r2SCAN gives a neutral silicon monovacancy (VSi) in hexagonal pentaniobium trisilicide (silicon-rich environment) a defect formation energy of 3.76 eV.
r2SCAN predicts that the (001) facet of orthorhombic SrMg4Ga2 (Cmmm, no. 65) (top layer half a layer of SrMg2, then Mg2Ga2) has an isotropic surface stress f (tensile positive) of -0.1 N/m.
r2SCAN predicts that a neutral copper monovacancy (VCu) in orthorhombic TiCu2 (Cmcm, no. 63) (copper-rich environment) has a defect formation energy of 1.34 eV.
HSE06 gives monoclinic C2H8CuMoN2O4 (P21/c, no. 14) a calculated band gap of the monolayer of 3.91 eV.
r2SCAN with HSE06 band edges gives substitutional chromium on the antimony site (CrSb) in cubic K2AgSb3O9 (Pn-3, no. 201) a (+/0) charge transition level above the VBM of 0.85 eV, a (+/0) charge transition level below the CBM of 2.07 eV, a (0/-) charge transition level above the VBM of 1.61 eV, a (0/-) charge transition level below the CBM of 1.30 eV, a (-/2-) charge transition level above the VBM of 2.64 eV and a (-/2-) charge transition level below the CBM of 0.28 eV.
r2SCAN with HSE06 band edges gives a platinum antisite on the zinc site (PtZn) in monoclinic La2ZnPtO6 (P21/c, no. 14) (remark: further charges may be stable) a number of unpaired electrons per defect of charge +2 of 0.00, a number of unpaired electrons per defect of charge +1 of 1, a number of unpaired electrons per defect of charge 0 of 2 and a number of unpaired electrons per defect of charge -1 of 1.
HSE06 predicts that the (201) facet of tetragonal Mn4OF6 (P42/nmc, no. 137) (top layer 3 F, then O, 3 F and 4 Mn, from the bulk band edges) has an ionization potential (IP) of 6.40 eV.
r2SCAN+rVV10 with HSE06 band edges gives substitutional samarium on the cadmium site (SmCd) in chalcopyrite cadmium tin phosphide (in the growth limit that most favours this defect) (remark: further charges may be stable) a formation energy E_f of the defect with charge +1 for a Fermi level at the top of the valence band of 1.01 eV and a formation energy E_f of the defect with charge 0 for a Fermi level at the top of the valence band of 2.20 eV.
DD-RSH-CAM gives an aluminum antisite on the mercury site (AlHg) in defect chalcopyrite HgAl2Se4 (I-4, no. 82) (remark: further charges may be stable) a (+/0) charge transition level above the VBM of 2.88 eV and a (+/0) charge transition level below the CBM of 0.02 eV.
r2SCAN+rVV10 gives the (110) facet of rock salt lanthanum monoselenide (top layer half a layer of LaSe, then LaSe) a surface energy σ of 1.04 J/m².
r2SCAN with HSE06 band edges gives an oxygen monovacancy (VO) in monoclinic dysprosium iodate (Dy(IO3)3) (P21/c, no. 14) (site multiplicity 4, Wyckoff letter e, coordinates 0.22 0.21 0.82) (remark: further charges may be stable) a number of unpaired electrons per defect of charge +2 of 0.00, a number of unpaired electrons per defect of charge +1 of 1 and a number of unpaired electrons per defect of charge 0 of 0.00.
r2SCAN gives a random alloy of Cr2Ga0.5Ge0.5C (P63/mmc) a mean nearest-neighbor Cr–Ga bond distance of 2.66 angstrom, a mean nearest-neighbor Cr–Ge bond distance of 2.65 angstrom, an average first-neighbour Ga–Ga interatomic distance of 2.94 angstrom, a mean nearest-neighbor Ga–Ge bond distance of 2.98 angstrom and an average first-neighbour Ge–Ge interatomic distance of 3.04 angstrom.